Computed values

Crystal, Space group, Theory, net spin moment [Bohr magnetons per atom]
tetragonal V2O2Se, "I4/mmm, No. 139", r²SCAN, 0.80
rhombohedral GdFe12B6, "R-3m, No. 166", PBE+U, 0.64